DFT results

## K₂RbAuBr₂ (Imm2, #44)
LAK results
remark: doubtful: it includes the strain energy of another functional's geometry
mixing enthalpy with respect to Immm Rb₃AuBr₂ and Immm K₃AuBr₂: 4.112 meV atom⁻¹